DFT results

## V3SnGe5 in C2, monoclinic
r²SCAN results
average bond length from Ge to its 10 closest atoms: 2.738 Å
average bond length from Sn to its 10 closest atoms: 2.778 Å

## TiMo2Si2Ge4 in C2, monoclinic
r²SCAN results
average bond length from Ge to its 10 closest atoms: 2.706 Å
average bond length from Si to its 10 closest atoms: 2.699 Å